[DFT-r2SCAN] TiAu2 [I4/mmm, #139], spin polarization neglected: calculated density = 14.55 g/cm³, atomization energy per atom = 4.27 eV per atom, density of states at the Fermi level = 0.719 per eV per atom
[DFT-r2SCAN] ordered Mg0.5Cd0.5Te [P-4m2, #115]: atomic volume = 34.5 A^3/atom
[DFT-r2SCAN] MnFe6Co5 [Cmmm], (132) surface: WF = 4.83 eV
[DFT-r2SCAN] β-Li2TiO3 [C2/c]: calculated density = 3.46 g/cm³, formation energy with respect to competing phases = -56 meV per atom, atomization energy per atom = 5.60 eV per atom; vs expt.: density = 3.42 g/cm³
[MS2] LaMg5Pd2 [Immm, #71]: calculated density = 4.50 g/cm³, density of states at the Fermi level = 0.59 per eV per atom
[r2SCAN+rVV10] Sc2(CN2)3 [R-3c], (01-12) surface: specific surface energy = 0.66 J/m2
[the study of a defect (r2SCAN+rVV10, against HSE06's band edges, with one trapped carrier's self-interaction removed)] Mg4CdTe5 [P3m1], Tl on Mg's site: energy of formation of the defect with the Fermi energy at the gap centre, in the growth limit that favours it = 0.77 eV
[DFT-r2SCAN] Zr35Ti36IrAl36 [R-3m, #166]: net spin moment = 0.00 μ_B/atom
[DFT-r2SCAN] Al2SnTe [I-42d, #122]: calculated density = 4.11 g/cm³, formation energy with respect to competing phases = 78 meV per atom, atomization energy per atom = 3.34 eV per atom
[r2SCAN+rVV10] Fe3CoGa [Cm, #8], (510) surface: specific surface energy = 2.43 J/m2
[r2SCAN+rVV10] lithium cyanamide [I4/mmm, #139]: minimum interband spacing to the next-higher band over near-edge electron states = 1.83 eV, lightest principal electron mass = 0.54 m_0, electron effective mass in the heaviest direction = 2.61 m_0, splitting between the spin-up and spin-down conduction band minima = 0.00 eV, energy separation to the next conduction band at the CBM = 1.92 eV, smallest separation ΔE_min to the next band for near-edge hole states = 0.00 eV
[r2SCAN+rVV10] Gd2Os [P21/m, #11], (100) surface: specific surface energy = 1.37 J/m2
[r2SCAN+rVV10] NdDy3 [P63/mmc]: atomic volume = 32.5 A^3/atom
[HSEsol] Mg4Cd11BeTe16 [I-42m, #121]: net spin moment = 0.00 μ_B/atom
[r2SCAN+U, at the ground state's structure] CaAl2Se4 [Fddd, #70]: estimated depth of the Ce³⁺ 5d level below the conduction band edge = 1.42 eV
[HSE06+D3] ZnBeC8O8N12H20Cl4 [P-1, #2]: atomic volume = 10.0 A^3/atom
[DFT-r2SCAN] CaCuGe3 [Cmmm]: calculated density = 5.56 g/cm³, formation energy with respect to competing phases = 69 meV per atom, atomization energy per atom = 3.83 eV per atom, density of states at the Fermi level = 0.28 per eV per atom
[r2SCAN+rVV10] MgZn2As2 [P-3m1, #164]: G = 37 GPa, Young modulus = 96 GPa
[r2SCAN+rVV10] Zn2Si2As3P [C2, #5], (11-1) surface (remark: about 0.3 eV less on a face of like energy): electron affinity at the semilocal level = 3.94 eV, E_vac − E_VBM (semilocal DFT) = 5.30 eV
[DFT-r2SCAN] CrMo17N36 [R3m]: net spin moment = 0.00 μ_B/atom
[DFT-r2SCAN] Y3SnN2 [P63/mmc], (10-12) surface: specific surface energy = 1.27 J/m2
[r2SCAN, against HSE06's band edges] Al2CTe [I-42d], interstitial Ni: donor transition level below the conduction band minimum = 0.57 eV, energy separation between the deepest defect level and the nearest band edge = 0.57 eV
[DFT-r2SCAN] VCrAlC [P-3m1, #164], (10-11) surface: specific surface energy = 2.25 J/m2
[r2SCAN+rVV10] lithium zinc bromide [Pnma, #62]: calculated density = 3.95 g/cm³, formation energy with respect to competing phases = -1 meV per atom, atomization energy per atom = 2.98 eV per atom
[DFT-r2SCAN] C49 HfSi2 [Cmcm], (001) surface: specific surface energy = 1.51 J/m2
[DFT (LDA)] Ti2InN MAX phase, neutral N vacancy defect, N-rich: ΔE_f = 5.43 eV
[DFT-r2SCAN] silver bismuth telluride [R-3m, #166]: net spin moment = 0.00 μ_B/atom
[r2SCAN+rVV10] Sr2Zn2As3 [C2/m, #12]: calculated density = 5.33 g/cm³, formation energy with respect to competing phases = -2 meV per atom, atomization energy per atom = 3.30 eV per atom
[DFT-r2SCAN] Zr8O2N [P-3m1]: G = 39 GPa, Young modulus = 107 GPa
[DFT-r2SCAN] Al9Sb8N [P1]: G = 33 GPa, Young modulus = 83 GPa
[DFT-r2SCAN] Zr5TiN6 [P63/mcm, #193]: atomic volume = 11.7 A^3/atom
[the study of a defect (r2SCAN, against HSE06's band edges)] ZB indium phosphide, Co interstitial defect: energy of formation of the defect with the Fermi energy at the gap centre, in the growth limit that favours it = 1.85 eV, interstitial E_f at E_F = E_g/2 (elemental chemical potential) = 1.55 eV